MoS2, Mo PKA, 2H polytype, bonded to 6 S, 150-atom cell at 0 K, at r2SCAN+rVV10's lattice, kicked about 3° off [0001], 48° from pointing at a bonded neighbour, on a line that passes 0.2 Å from the S atom 4.7 Å ahead, one trajectory after a recoil of 15.7 eV by r²SCAN molecular dynamics => recoil atom kinetic energy after 7.09 fs 13.67 eV, recoil atom kinetic energy after 9.24 fs 12.45 eV, recoil atom kinetic energy after 13.87 fs 9.52 eV, recoil atom kinetic energy after 22.34 fs 5.31 eV, recoil atom kinetic energy after 32.88 fs 3.03 eV, recoil atom kinetic energy after 44.96 fs 2.31 eV